crystal & space group & observed & theory & result \\
\hline
K3VO(CO3)(O2)2 & Cm & - & r2SCAN & theoretical density 2.66 g/cm^3; energy relative to competing phases 56 meV/atom; E_coh 4.70 eV per atom \\
Li3TlCl6 & C2/m & - & r²SCAN+rVV10 & theoretical density 3.43 g/cm^3; energy relative to competing phases 24 meV/atom; E_coh 3.14 eV per atom \\
BaICl & Pnma & BaICl (Pnma): density 4.6 g/cm³ (Eu-doped) & r²SCAN+D3 & theoretical density 4.81 g/cm^3; energy relative to competing phases -44 meV/atom \\
LiPd6ZnIn4 & P-3m1 & - & r2SCAN & theoretical density 9.90 g/cm^3; energy relative to competing phases 8 meV/atom; E_coh 3.69 eV per atom; density of states at the Fermi energy 0.34 per eV per atom \\